When monoclinic BiAlPAs (Cc, #9) is calculated with r²SCAN, the hole eff. mass (directional harmonic avg.) is 0.369 m₀, the shear modulus (VRH average) is 23.40 GPa, the Young's modulus (Voigt–Reuss–Hill average) is 60.84 GPa, the VRH Poisson's ratio is 0.300, the longitudinal wave speed cL in a polycrystal is 3.831 km/s and the vt (polycrystal) is 2.048 km/s.
When monoclinic Al4N3P (Cm, #8) (strained +2.25% in shear between [010] and [100]) is calculated with PET-OMat-S (machine-learned potential), the E(ε) − E(0) is 1.825 meV/atom and the τ is 1.955 GPa.
When trigonal MoSi2C3 (P3m1, #156) is calculated with HSE, the calculated bandgap is 0.00 eV.
When rhombohedral cesium rubidium platinum hydride (CsRbPtH2) (R3m, #160) is calculated with GGA-PBEsol, the shear modulus (VRH average) is 4.90 GPa, the Young's modulus (Voigt–Reuss–Hill average) is 13.16 GPa, the elastic stiffness constant C11 is 21.92 GPa, the elastic stiffness constant C12 is 12.71 GPa and the elastic stiffness constant C13 is 8.50 GPa.
We ran PET-OMat-S (machine-learned potential) on cubic potassium sodium phosphide (K2NaP) (F-43m, #216) (remark: without LO-TO splitting) and found that its highest-frequency Γ mode without LO–TO splitting is 154 cm-1.
When LiHg2BSe4 (I-4) (+1.5% biaxial strain in the (001) plane) is calculated with r²SCAN, the strain component in the direction normal to (001) is -1.867 %.
We ran HSE on MgMn3SeSTe2 (Pm) (on the lattice of MgCd3SeSTe2) and found that its net spin moment is 1.88 μB/atom.
When TiMoRu2 (Cmcm) is calculated with r²SCAN, the mass density is 9.878 g/cc, the avg. NN distance rNN is 2.588 angstrom, the a-axis length is 6.599 angstrom, the b-axis lattice constant is 8.420 angstrom, the length of lattice vector c is 4.187 angstrom and the average Mo-site bond length (8 nearest neighbors) is 2.711 angstrom.
We ran rVV10 on tetragonal magnesium silver tin sulfide (MgAg2SnS4) (P-42m, #111) and found that its elastic stiffness constant C33 is 68.69 GPa, its elastic stiffness constant C44 is 18.69 GPa, its VRH Poisson's ratio is 0.383, its longitudinal wave speed cL in a polycrystal is 4.195 km/s, its vt (polycrystal) is 1.829 km/s and its Debye temperature ΘD from the average sound velocity is 211.6 K.
We ran GGA-PBEsol on cubic magnesium titanium nitride (MgTi3N) (Pm-3m, #221) and found that its VRH Poisson's ratio is 0.253, its longitudinal wave speed cL in a polycrystal is 7.983 km/s, its vt (polycrystal) is 4.593 km/s and its Debye temperature ΘD from the average sound velocity is 625.6 K.
When tetragonal silver bismuth telluride (Ag3BiTe4) (I4/mmm, #139) is calculated with GGA-PBEsol, the lowest zone-center optical phonon frequency (negative if imaginary) is 21.62 cm-1.
When cubic MgHf2Ir intermetallic (Fm-3m, #225) is calculated with GGA-PBEsol, the formation energy is -0.31 eV atom⁻¹.
We ran GGA-PBEsol on ScGaAl2N4 (R3m) (remark: without LO-TO splitting) and found that its highest-frequency Γ mode without LO–TO splitting is 781 cm-1.
We ran CAM-B3LYP on monoclinic SrPb2O2Br2 (C2/m, #12) (in the unit cell of SrPb2O2Cl2) and found that its calculated direct gap Eg,dir is 6.090 eV.
We ran LDA on tetragonal ordered Mg0.5Zn0.5Se0.25Te0.75 (P-4m2, #115) and found that its formation energy is -0.65 eV atom⁻¹.
When cubic CaGa3 intermetallic (Pm-3m, #221) is calculated with PET-OMat-S (machine-learned potential), the shear modulus (VRH average) is 24.66 GPa, the Young's modulus (Voigt–Reuss–Hill average) is 60.96 GPa, the elastic stiffness constant C11 is 64.74 GPa, the elastic stiffness constant C12 is 25.36 GPa, the elastic stiffness constant C44 is 28.66 GPa and the VRH Poisson's ratio is 0.236.